{"formula": "Sr2TiSnO6", "sg": "I4/m", "case": "at 6 GPa", "xc": "DFT-LDA", "computed smallest direct gap [eV]": 3.269}
{"formula": "ScN", "sg": "P6_3/mmc", "xc": "HSE06 hybrid DFT", "computed smallest direct gap [eV]": 2.253, "expt.": "ScN (rock-salt, Fm-3m): smallest direct gap = 2.1 eV"}